- YAu8Al4 (space group I4/mmm): r²SCAN maximum ρλ over the transport axes 16.8 ×10⁻¹⁶ Ω m²
- InCo$_2$Gd (space group Pmma): r²SCAN average net Bader charge per Gd atom 1.38 e, average net Bader charge per Co atom -0.39 e, average net Bader charge per In atom -0.61 e
- PdInTaO6 (space group P42nm): r²SCAN E$_f$ -1.8 eV per atom
- Pd$_2$Cm$_2$O$_7$ (space group Fd$\bar{3}$m): r²SCAN electron density-of-states effective mass 1.4 m0, effective density of states for electrons at T = 300 K 4.3e+19 per cm³, energy separation to the next conduction band of the same spin 0.00 eV, hole effective mass 1.9 m0, DOS effective mass m*$_{DOS}$ (holes) 2.3 m0, valence-band effective DOS at 300 K 9e+19 per cm³
- BiAu$_4$Pd$_4$ (space group I4/mmm): r²SCAN R(450 nm) 56 %, R(550 nm) 59 %, R(633 nm) 63 %, R(650 nm) 64 %
- C$_8$H$_{10}$N$_4$NiO$_6$ (space group P2$_1$/c): r2SCAN+rVV10 magnetization 0.092 T
- WO3 (space group P21/c): r²SCAN hole effective mass along [100] 2.0 m0, hole effective mass along b 2.2 m0
- Mo$_2$MnMgN$_4$ (space group P2/c): r²SCAN electron band mass 2.10 m0
- Tl$_2$BaSe$_2$O$_6$ (space group R$\bar{3}$m): r2SCAN+rVV10 computed bandgap energy 3.9 eV
- In$_3$Au$_3$Eu (space group Pmmn): r²SCAN average net Bader charge per Eu atom 1.43 e, average net Bader charge per Au atom -0.97 e, average net Bader charge per In atom 0.50 e
- ScZnGaGe (space group Pmmm): r²SCAN mean atomic volume 17 A^3/atom
- TaZrB$_2$ (space group Amm2): r²SCAN zirconium 4d density of states at the Fermi energy per eV per zirconium atom 0.51, tantalum 5d density of states at the Fermi energy per eV per tantalum atom 0.54, boron 2p density of states at the Fermi energy per eV per boron atom 0.072
- Ga$_3$CoY$_3$Ge$_2$ (space group P$\bar{6}$2m): r²SCAN bulk modulus 88 GPa
- Cu$_2$YSi$_2$ (space group I4/mmm): r²SCAN bare intraband plasma frequency ħω_p 5.07 eV, lowest-energy plasmon 16.62 eV, total solar absorptance of an opaque surface 46 %, daylight transmission at 10 nm thickness 28 %, hyperbolic spectral bandwidth Δ(ħω) 0.00 eV, average interband contribution to Im(ε) in the 800–2500 nm range 19
- FeWO$_4$ (iron tungstate) (space group Pbcn): r2SCAN+U first-neighbor distance r(W–O) 1.81 Å, first-neighbor distance r(Fe–O) 2.10 Å
- CrSrSeO$_6$ (space group C2): r²SCAN electric field gradient V$_{zz}$ at Sr -6.44 ×10²¹ V/m², EFG asymmetry parameter η at the Sr site 0.21, absolute value of the nuclear quadrupole coupling constant of strontium 47.5 MHz, highest NQR transition frequency for Sr 7.88 MHz, electric field gradient V$_{zz}$ at Cr -7.19 ×10²¹ V/m², EFG asymmetry parameter η at the Cr site 0.06
- AuMn$_2$C (space group R$\bar{3}$m): r²SCAN maximum ρλ over the transport axes 84.0 ×10⁻¹⁶ Ω m²
- Ga$_3$ZnRh$_4$Ca$_2$ (space group P$\bar{4}$m2): r²SCAN (remark: metallic, and in good metals electrons carry most of the heat) Pugh's ductility index (B/G) 3.60, longitudinal sound velocity v$_L$ 4.69 km s⁻¹, S-wave velocity V$_S$ 2.11 km s⁻¹, Debye velocity 2.38 km s⁻¹, Debye temperature (Θ$_D$) 271 K, minimum lattice thermal conductivity κ$_{min}$ 0.72 W/m·K
- RuNbY$_2$Si$_2$ (space group P$\bar{4}$m2): r²SCAN highest spin moment in any atom-centred sphere 0.16 μ_B
- Sn$_2$NiMg (space group Cmcm): r²SCAN modulus of elasticity in shear 20.2 GPa, Young's modulus of elasticity 55.7 GPa, Poisson coefficient 0.38, crystal density 6.74 g/cm³, bulk modulus 77.4 GPa, A^U 2.6
- Ca4InGe3 (space group Pmm2): r²SCAN calcium 3d density of states at the Fermi energy per eV per calcium atom 0.19, indium 5s density of states at the Fermi energy per eV per indium atom 0.014, indium 5p density of states at the Fermi energy per eV per indium atom 0.29, germanium 4s density of states at the Fermi energy per eV per germanium atom 0.014, germanium 4p density of states at the Fermi energy per eV per germanium atom 0.14
- FeTiGe (space group Pnma): r²SCAN average net Bader charge per Ti atom 1.35 e, average net Bader charge per Fe atom -0.06 e, average net Bader charge per Ge atom -1.28 e
- CuIr$_8$Y$_3$ (space group R3m): r²SCAN ε″ (interband, 3 eV) 13, ε″ (interband, 5 eV) 7.3
- CeLi$_2$O$_3$ (space group Cmmm): r²SCAN electron density-of-states effective mass 26 m0, effective density of states for electrons at T = 300 K 3.3e+21 per cm³, energy offset of the second conduction band from the first 0.07 eV, hole effective mass 1.1 m0, DOS effective mass m*$_{DOS}$ (holes) 3.4 m0, valence-band effective DOS at 300 K 1.5e+20 per cm³